When WGe2 (MoSi2 type, I4/mmm) is measured, the density is 12.1 g/cm³ (X-ray density, Ge-rich limit of homogeneity range, X-ray powder diffraction). r²SCAN gives WGe$_2$ (P6$_2$22) a density ρ of 12.09 g/cm3, an avg. NN distance r$_{NN}$ of 2.649 Å, a lattice parameter a of 4.809 Å, a lattice constant c of 6.772 Å and a mean interatomic distance between germanium and its 10 nearest neighbouring atoms of 2.726 Å.
r²SCAN predicts that VWIrNi (Pmmm) has a lattice parameter a of 3.675 Å, a unit-cell parameter b of 3.768 Å, a lattice constant c of 3.841 Å, a density ρ of 15.16 g/cm3 and an avg. NN distance r$_{NN}$ of 2.632 Å.
HSE06+D3 predicts that SeAsPO$_6$F$_2$ (P3) has a maximum phonon frequency at Γ (simulation cell) of 1034 1/cm and a mixing energy relative to SeP$_2$O$_6$F$_2$ and SeAs$_2$O$_6$F$_2$ in the P$\bar{3}$ structure of 1.601 meV/atom.
PBEsol gives La$_2$Co$_3$AgSi$_4$ (C222) a magnetic moment of 0.21 μ_B/atom.
PBEsol gives Rb$_2$NbSeCl$_5$ (I4mm) a directionally averaged hole effective mass (harmonic mean) of 1.246 m_e, a G$_H$ of 6.62 GPa, an E$_{VRH}$ of 16.99 GPa, a C$_{11}$ of 25.06 GPa and a C$_{12}$ of 6.08 GPa.
PBEsol on HSE06 bands+SOC predicts that ordered Sn$_{0.25}$Si$_{0.75}$ (P$\bar{4}$m2) (pressurized to 1 GPa) (remark: doubtful) has a directionally averaged electron mobility at room temperature of 1949 cm²/Vs, an electron mobility in the ab plane at room temperature of 1356 cm²/Vs, a μ$_e$ along c at room temperature of 3136 cm²/Vs, a directionally averaged hole mobility at room temperature of 3517 cm²/Vs, a basal-plane hole mobility at room temperature of 3534 cm²/Vs and a c-axis μ$_p$ at room temperature of 3483 cm²/Vs.
HSE06 gives Hg$_6$S$_3$Se$_2$Te (R3m) a computed E$_{gap}$ of 0.00 eV.
PBEsol gives Cu$_2$Al$_2$SeS$_3$ (C2) (+1% axial strain in the [010] direction) a total energy per atom referenced to zero strain of 0.357 meV/atom and a uniaxial stress (tension positive) of 0.615 GPa.